Simulation summary

[DD-PBE0] (N2)_i in amorphous In–Ga–Zn–O (In:Ga:Zn = 2:1:1), site: beside a void, form at q = 0: N2 molecule, metal bonds: In at 2.43 Å on the first N, none on the second N, EC − EF = 0 eV, reference: N2(g) (remark: a learned potential made the glass; not checked against measurements; without dispersion; one site in one model): formation energy of the defect in the 0 charge state = 2.09 eV
[r²SCAN+rVV10//rev-vdW-DF2] CCHCHC* on Rh(211) (remark: the same calculation in rev-vdW-DF2 missed its lab check; the slab's lower magnetic state isn't used): formation energy (reference species: CH4(g), H2(g)) = 4.01 eV
[optB88-vdW//rev-vdW-DF2] CCN adsorbed on Al-terminated Al3Ta(110) (remark: the same calculation in rev-vdW-DF2 missed its lab check): formation energy relative to CH4(g), NH3(g) and H2(g) = 3.43 eV
[r²SCAN+rVV10//rev-vdW-DF2] Mo(PhMe) adsorbed on Mo(110) (remark: the same calculation in rev-vdW-DF2 missed its lab check): formation energy with Mo(s), CH4(g) and H2(g) as reference states = 6.18 eV
[RPBE//rev-vdW-DF2] Ru(10-11)-adsorbed BN(C(CH3)(NCH3))(CH3) (remark: the same calculation in rev-vdW-DF2 missed its lab check): formation energy (gas-phase reference states: BH3, NH3, CH4, H2) = 2.12 eV
[RPBE//rev-vdW-DF2] PF2 adsorbed on Si-terminated CoSi2(111) (remark: the same calculation in rev-vdW-DF2 missed its lab check): formation energy relative to HF(g), PH3(g) and H2(g) = -0.73 eV
[r2SCAN] substitutional F at the O site in low-density amorphous InGaZnO4 (ρ = 4.75 g/cm³), O site with initial bond lengths O–Zn 1.95, 2.00, 2.05 Å and O–In 2.06 Å, Fermi level at the CBM, chemical potentials from ½F2 and ½O2 (remark: a learned potential made the glass; not checked against measurements; one site in one model): formation energy of the defect in the +1 charge state = -1.33 eV
[r²SCAN+rVV10//rev-vdW-DF2] CH3C(O)CC(CH3)O adsorbed on the Al/Ni termination of NiAl(110) (remark: the same calculation in rev-vdW-DF2 missed its lab check): formation energy relative to CH4(g), H2O(g) and H2(g) = 4.87 eV
[RPBE//rev-vdW-DF2] Ti(CH3C(CH3)O) adsorbed on Si-terminated C54-TiSi2(111) (remark: the same calculation in rev-vdW-DF2 missed its lab check): formation energy (reference phases: Ti(s), CH4(g), H2O(g), H2(g)) = 1.69 eV
[r2SCAN] Cl interstitial in amorphous In-Ga-Zn-O (In:Ga:Zn = 4:2:3), three-coordinate chloride site when q = -1, r(Zn–Cl) = 2.39 Å, r(In–Cl) = 2.78 and 2.82 Å, EC − EF = 0, ½Cl2 reference state (remark: a learned potential made the glass; not checked against measurements; one site in one model): formation energy of the defect in the -1 charge state = -1.46 eV
[DD-PBE0] an interstitial O2 molecule in amorphous In-Zn oxide (In:Zn = 1:2), at a site beside a void where it rests at charge 0 as a triplet O2 molecule, with O bonded to no metal, and O bonded to Zn at 2.34 Å, Zn at 2.44 Å, Fermi level at the conduction band minimum, against O2 gas (remark: a learned potential made the glass; not checked against measurements, and a related check on crystals missed; without dispersion; one site in one model; includes a lasting rearrangement of the glass): formation energy of the defect in the 0 charge state = 1.51 eV
[DD-PBE0] oxygen interstitial (O_i) in amorphous In-Ga oxide with In:Ga = 1:2, peroxo site, q = 0 geometry: d(O–Ga) = 1.95 Å, d(O–In) = 2.25 Å, d(O′–Ga) = 1.97 Å, d(O′–In) = 2.30 Å, EF = EC, vs. ½O2 (remark: a learned potential made the glass; not checked against measurements, and a related check on crystals missed; one site in one model): formation energy of the defect in the 0 charge state = 0.96 eV
[r²SCAN+rVV10//rev-vdW-DF2] AlHCl adsorbed on Al-terminated RuAl(100) (remark: the same calculation in rev-vdW-DF2 missed its lab check): formation energy referenced to solid aluminum and HCl gas = -1.78 eV
[HSE06] chlorine interstitial (Cl_i) in amorphous Ga-Zn oxide with Ga:Zn = 2:1, site where it sits as a chloride ion in charge state -1, Cl bonded to two Ga atoms at 2.29 and 2.60 Å, EF at the CBM, relative to ½Cl2 (remark: a learned potential made the glass; not checked against measurements; one site in one model): formation energy of the defect in the -1 charge state = -0.96 eV
[RPBE//rev-vdW-DF2] CH2CHCHC adsorbed on the N/Ti termination of TiN(100) (remark: the same calculation in rev-vdW-DF2 missed its lab check): formation energy (reference species: CH4(g), H2(g)) = 6.75 eV
[rev-vdW-DF2] RhCl(CO) adsorbed on the Al/Rh termination of RhAl(110) (remark: this method missed its lab check): energy of formation from Rh(s), CH4(g), H2O(g), HCl(g) and H2(g) = 0.15 eV
[RPBE//rev-vdW-DF2] NiCp adsorbed on Ni(111) (remark: the same calculation in rev-vdW-DF2 missed its lab check): formation energy with Ni(s), CH4(g) and H2(g) as reference states = 6.37 eV
[rev-vdW-DF2] IrH(CO)2* on Ir(111) (remark: this method missed its lab check): formation energy (reference phases: Ir(s), CH4(g), H2O(g), H2(g)) = 2.36 eV
[optB88-vdW//rev-vdW-DF2] CH3CH2C on the Si-terminated PtSi(011) surface (axes b < a < c) (remark: the same calculation in rev-vdW-DF2 missed its lab check; the surface itself rearranges): formation energy (reference species: CH4(g), H2(g)) = 2.94 eV